- amorphous oxide of In and Zn in the atomic ratio 5:1, Zn atom (bonded to 4 O; 3.92 Å from the defect) at an O vacancy holding one H (charge -1; as H on metal; the missing O was bonded to 4 In; nearest metals In at 1.7 Å, In at 2.4 Å, In at 2.4 Å, In at 2.8 Å and Zn at 3.4 Å): r²SCAN (remark: such values missed their lab check; a learned potential made the glass; metals trap two of the electrons, and in HSE06 such forms are almost never as stable as charge +1) quadrupole coupling C_Q of ⁶⁷Zn -21.4 MHz, field-gradient asymmetry η 0.64
- α-AlF3(01-12) at its fivefold site, ligand transfer F* + Zn(CH3)2 → CH3* + ZnF(CH3), which hands CH3 to a top Al atom (originally bonded to 5 F), 1.92 nm² cell: HSE06-D3(BJ)//r2SCAN+rVV10 (remark: r2SCAN+rVV10 missed its lab check on barriers; no saddle was found) activation barrier (from the adsorbed state) 2.75 eV
- gas-phase protolysis Sc(Me-amd)Cp2 + N2H4 → Sc(NH2NH)Cp2 + HMe-amd, HMe-amd: N,N'-dimethylacetamidine, Me-amd: N,N'-dimethylacetamidinate: PW6B95-D3(BJ)//ωB97X-D3(BJ) (remark: the same calculation in ωB97M-V missed its lab check on transition metals' reaction enthalpies) reaction enthalpy at 298 K 64.6 kJ/mol
- Be-doped AlSb (F-43m, 6.25% of Al sites substituted, 1.1×10²¹ cm⁻³), periodic array of neutral dopants, at the undoped r2SCAN+rVV10 lattice, no spin-orbit coupling: r²SCAN (remark: not checked against measurements) Fermi level below the valence band edge 0.271 eV, Fermi level below the conduction band edge 1.713 eV
- 3C-silicon carbide, substitutional calcium on the silicon site (Ca_Si), charge +1, 3 unpaired electrons: r2SCAN + T-matrix (remark: not checked against measurements; the defect's scattering is probably a little low; a charged defect's resonance can depend on the cell's size; leaves out scattering by the defect's spin or reorientation) lowest resonant phonon-scattering frequency (sharp or broad, from the scattering phase shifts) 2.3 THz
- tantalum nitride (TaN) in P-62m, #189, zinc at an interstitial site (Zn_i): r²SCAN (remark: not checked against measurements; may not be converged with the cell's size; it pushes an atom of N off its site) solution energy (against bulk Zn) 7.89 eV
- V_Si near the SiO2/4H-SiC(1-100) interface, 1.1 Å into the 4H-SiC from interface 2, at a site bonded to 3 C + 1 O: TASK (remark: one site in one model; one charge is only metastable; includes a wider rearrangement of the stack; its rebonding leaves an atom further out short of a bond; not converged with the cell's size; the same calculation in HSE06 missed its lab check) transition level above valence band of 4H-SiC (-3/-4) 3.57 eV
- gas-phase reaction Al(CH3CH(CH3)O)(CH3)2 + Si(OH)3(Si(OH)3) → Al(CH3CH(CH3)O)(Si(OH)3)(CH3) + Si(OH)3(CH3), second reactant: a molecular model of an oxygen vacancy, which is an Si-Si bond; surface modeled: silica: CCSD(T)//ωB97X-D3(BJ) (remark: not checked against measurements; the pair has a much lower bound form, so the molecule may stay on the site instead) reaction enthalpy at 298 K -11.6 kJ/mol